Computed values

[r²SCAN on r²SCAN+rVV10 geometries] SiO2 (amorphous, dried, strained and exposed Si, free OH: 1.4/nm²), reacted AlCl3 (split into AlCl2 (on O) and Cl (on Si)), θ = 0.69 nm⁻² (remark: one small patch, and a learned potential made the glass; the surface is metastable, as it has a lower form; other products may be lower): vacuum-level shift upon adsorption (vs. the adsorbate-free surface) = 0.28 eV